First-principles data

When HgCd₂Te₃ (P3m1, No. 156) is calculated with DFT-PBE (remark: doubtful: the gap is so narrow that the bands may be crossed or inverted), the computed smallest direct gap is 0.089 eV.

When Sc₃InO₆ (Pm, No. 6) (at 2 GPa) is calculated with GLLB-SC (remark: doubtful), the hole mass (harmonic mean over directions) is 1.627 m_e.

When MoTa₂Se₈ (Cmmm, No. 65) is calculated with PET-OMAD-S (machine-learned potential), the lowest optical phonon at the zone centre (negative if imaginary) is 28.74 cm⁻¹.

When In (Im-3m) is calculated with DFT (r2SCAN), the density of states within about 0.2 eV of the Fermi level is 0.444 states/eV per atom and the mean Fermi velocity is 15.94 10⁵ m/s.